Computed values

Formula, Case, Theory, Remark, Passivation reaction energy (negative if exothermic) exchanging atoms with black P and graphite (Fermi level at mid-gap of 4H-SiC) [eV]
P substituting for the C atom at a dangling-bond site (three Si back bonds) near the interface between SiO2 and the polar faces of 4H-SiC, "distance from interface 2 1.0 Å, within 4H-SiC, (000-1) C-face in contact with SiO2", HISS, one site in one model; not checked against measurements, -1.05